At the r2SCAN+D3(BJ) level, Ga2 In2 Se3 Te3 (Cm) shows a CBM effective mass of 0.13 m₀.
At the rVV10 level, C4H21NO6 (P2_1/m) (at 2 GPa) shows a CBM effective mass of 0.88 m₀.
At the r2SCAN+rVV10 level, Br6 Pd1 S2 (P-1) (at 2 GPa) shows a CBM effective mass of 0.57 m₀.
According to BLYP, P5 Sb1 Sr6 (P31m) (in the Ca6SbP5 lattice) (remark: doubtful: the gap is so narrow that the bands may be inverted) has a CBM effective mass of 0.29 m₀.
At the DFT-LDA level, C5H4N2O3Se2 (P-1) shows a CBM effective mass of 2.65 m₀.
At the HLE17 level, As2 S2 Se1 (R3m) (ε_biax = -0.5% in the (0001) plane) shows a CBM effective mass of 0.23 m₀.
At the MS0 level, Au1 Ca2 Cl1 O2 (R-3m) (ε_biax = -2% in the (0001) plane) shows a CBM effective mass of 0.51 m₀.
According to DFT (PBEsol), Fr2NaLiS2 (P-4m2) has a CBM effective mass of 0.23 m₀.
According to TASK, Ba1 F1 S1 (C2/m) has a CBM effective mass of 2.02 m₀.
At the DFT-LDA level, In2 O4 Sr1 (C2/m) shows a CBM effective mass of 0.21 m₀.
According to HISS, C4H14F2CoN2O6 (P2_1/c) has a CBM effective mass of 3.88 m₀.
According to HSE06+D3, C1 Cl2 F2 (Fdd2) (at 3 GPa) (remark: doubtful) has a CBM effective mass of 2.20 m₀.
According to HSE06+D3, C8H6O2 (P2_1/c) (remark: doubtful: two programs disagree under rVV10) has a CBM effective mass of 2.95 m₀.
According to rMGGAC, Hg1 Mo1 O4 (P2/c) has a CBM effective mass of 1.02 m₀.
According to HSE06 hybrid DFT, fergusonite LuNbO4 (+2% strain along the [010] axis, no transverse cell relaxation) (remark: doubtful) has a CBM effective mass of 1.36 m₀.
At the r2SCAN+SOC level, C18H4Br4N4S4 (P-1) (at 2 GPa) (remark: doubtful) shows a CBM effective mass of 1.04 m₀.